DFT results

Crystal	Symmetry	Theory	Calculated E<sub>g</sub> (direct) [eV]
NiPdV2O8	P-3m1	DFT-HSE06	2.73